First-principles data

At the transition-state theory on optB88-vdW//r²SCAN+rVV10 level, the reaction O-H* + hexyne → O-(hexyne·H)* (hexyne = 3-hexyne) on TiN(111) covered by a complete O layer continuing the N sublattice, with H on one third of the O atoms (0.93 nm² slab cell, gas phase at 10 Pa) (remark: r2SCAN+rVV10 missed its lab check on sticking probabilities; a higher saddle may lie on the way; its electronic state is in doubt) shows a Arrhenius activation energy of the reaction from the adsorbed state (250 °C) of 0.78 eV, a log10 of the rate constant of the reaction from the adsorbed state in s⁻¹ (250 °C) of 5.0, a log10 of the reverse rate constant in s⁻¹ (250 °C) of 2.2 and a log10 of the forward rate per site in s⁻¹, ignoring the reverse reaction (250 °C) of 0.5. According to r²SCAN+rVV10//rev-vdW-DF2, the reaction Ru(acac)2(CO)2* → Ru(acac)2(CO)* + CO* on Ru(0001) precovered with 5.0 H per nm² (1.59 nm² cell, acac: acetylacetonate) (remark: the same calculation in rev-vdW-DF2 missed its lab check on clean surfaces' barriers; the search may have missed a lower arrangement of the layer) has an activation barrier from the adsorbed reactant of 0.16 eV and an energy of the transition state less that on the clean surface, both relative to the gas of 0.18 eV. According to HSE06-D3(BJ)//r²SCAN+rVV10, the reaction [CH3O3S]* + HfCl4 → Cl* + [CH3O3S]HfCl3 at a full inhibitor layer of methanesulfonic acid (bound by MeSO3H + OH* → CH3SO3* + H2O; 3.4 per nm²), less one molecule per cell, on non-crystalline SiO₂ with 4.1 surface OH groups per square nanometer (slab cell with a surface area of 1.45 nm²) (remark: not checked against measurements; one patch of a glass that a learned potential made; the separated products may be too high; the slab has a lower form) has a reaction energy (from the separated reactants to the separated products) of 0.32 eV. According to ωB97X-D3(BJ), gaseous SiMeBr (name: bromo(methyl)silicon) has a zero-point energy of 1.005 eV, a lowest harmonic wavenumber of 91 cm-1 and a highest harmonic wavenumber of 3141 cm-1. At the ωB97M-V//ωB97X-D3(BJ) level, the gas-phase dissociative ionization e⁻ + i-C3F7OCH3 → i-C3F7 + OCH3⁺ (rearranged) + 2 e⁻ (parent molecule: heptafluoroisopropyl methyl ether) shows a thermochemical threshold energy at 0 K of 11.07 eV. According to DFT-r2SCAN, H interstitial in amorphous InGaZnO₄ (q = -1, H–In = 1.92 and 1.97 Å, nearest O at 2.69 Å from H) (remark: a learned potential made the glass; this method's wavenumbers just missed their lab check) has a highest harmonic wavenumber of H of 1342 cm-1 and a Bader charge of H of -0.45 e. According to r²SCAN+rVV10, the reaction Al-O + H2 → Al-H + H-O of one molecule with one Al-O bond in Al₂O₃ glass (at one 1.72 Å bond picked for a low transition state, with the attacked Al bonded to 4 O, and the leaving O to 3 Al at angles of 127° and 148° to the bond, before the molecule comes) (remark: a learned potential made the glass) has a Bader charge of the attacked Al of 2.48 e and a Bader charge of the leaving O of -1.66 e. At the DFT-HSE06 level, a single oxygen vacancy near the interface between (100)-oriented orthorhombic Hf₀.₅Zr₀.₅O₂ and the amorphous Al₂O₃ beneath it (0.0 Å into the amorphous Al2O3 from interface 1, at a site bonded to 2 Al + 1 Hf + 1 Zr, Fermi level at the VBM of orthorhombic Hf0.5Zr0.5O2, against O2 molecules) (remark: one site in one model; a lower structure may be missing; not checked against measurements) shows a formation energy (charge +2) of -2.41 eV. At the PBE0-D3(BJ)//ωB97X-D3(BJ) level, gaseous Zn(iPr) (name: isopropylzinc) (remark: not checked against measurements) shows a vertical ionization energy of 6.86 eV, an adiabatic ionization energy of 6.75 eV, a vertical electron affinity of 0.63 eV, an adiabatic electron affinity of 0.72 eV and an anion vertical detachment energy of 0.76 eV. According to DD-PBE0 on HSE06 geometries, the Cu(C) defect in C (Fd3̄m) (charge 0, spin 3/2, about Td symmetry, nucleus: Cu with 4 C at 1.79 Å, part of the defect and with the most spin) has a net spin on the atom (in its Voronoi cell) of 0.715 electrons. At the HSE06-D3(BJ)//r²SCAN+rVV10 level, the reaction Si2H6(g) → SiH3* + SiH3* (dissociative adsorption) at two bonded surface atoms (bare Si and bare Si) on otherwise H-covered Si(110) (1.25 nm² cell) (remark: not checked against measurements) shows an adsorption energy before reaction (negative if bound) of -0.63 eV and a reaction energy (from the separated reactants to the product) of -2.76 eV. According to harmonic transition-state theory on rev-vdW-DF2, CH₂* + CN* formation from CH₂NC* on the (101̄1) plane of ε-TaN with a terminating N layer (remark: this method missed its lab check on barriers) has a log10 of the forward rate constant in s⁻¹ (200 °C) of 3.8, a log10 of the forward rate constant in s⁻¹ (300 °C) of 5.5, a log10 of the forward rate constant in s⁻¹ (400 °C) of 6.7 and a log10 of the backward rate constant in s⁻¹ (300 °C, per site at unit coverages) of -3.4. According to r²SCAN+rVV10, polar orthorhombic HfO₂ (space group 29) with a cation-site Ce fraction of 6.25% ((111) epitaxial film, biaxial strain of -1%, alloy modelled by one Hf₃₀Ce₂O₆₄ SQS, spatially uniform switching where the spacer layers turn polar and the polar layers turn into spacers) (remark: this method missed its lab check; another path to the same state is lower; real films switch at far lower fields) has an intrinsic coercive field from the path's steepest slope (forward) of 14.1 MV/cm and an intrinsic coercive field from the path's steepest slope (backward) of 14.1 MV/cm. According to rev-vdW-DF2, Mo(321) with adsorbed HCHO has a shortest bond from adsorbate C to surface Mo of 2.31 Å, a shortest bond from adsorbate H to surface Mo of 2.14 Å, a shortest bond from adsorbate O to surface Mo of 2.09 Å, a longest C-H bond length within the adsorbate of 1.14 Å and a C-O bond length within the adsorbate of 1.45 Å. According to r²SCAN on r²SCAN+rVV10 geometries, an O atom (bonded to O, and to Ir of the surface) of intact adsorbed O2 on 0.25 ML O(fcc)/Ir(111)-(2×2) (adsorbed at a surface density of 0.98 × 10¹⁴ per cm²) has a Bader charge of O (ground state) of -0.35 e, a Bader charge of O (with the core hole, counting its charge) of -0.28 e and an adsorbate's gain of Bader electrons with the core hole (which overstates the charge transfer) of 0.83. At the PBEsol + transition-state theory with r²SCAN vibrations level, the platinum adatom on the silicon-terminated (001) face of Pt₂Si in the I4/mmm structure (most stable termination, unreconstructed) (remark: the same calculation in r2SCAN missed its lab check on pure metals' adatoms; this ideal face wouldn't be stable in equilibrium) shows a log10 of the defect's own diffusion coefficient in cm²/s at 300 °C of -8.7, a log10 of the surface mass-transport diffusivity δD in cm³/s at 100 °C (stoichiometric crystal) of -24.7, a log10 of the surface mass-transport diffusivity δD in cm³/s at 300 °C (stoichiometric crystal) of -19.5 and a log10 of the surface mass-transport diffusivity δD in cm³/s at 400 °C (stoichiometric crystal) of -18.1.